DFT results

HSE06 gives the (110) surface of Ti-Cr-Ir compound Ti₂CrIr in Fm3̄m (4.3-Å-thick slab) a vacuum work function of 4.41 eV.
HSE06 predicts that a Te dopant on a Se site (Te_Se) in scandium copper selenide Sc₂CuSe in P2₁/m (1 out of 8) has a density of states N(E) averaged over approximately E_F ± 0.4 eV of 0.474 states/eV per atom.